DFT results

We ran PET-OMAD-S (machine-learned potential) on defect chalcopyrite Al₂HgSe₄ (remark: without LO-TO splitting) and found that its top optical phonon is 370 cm-1.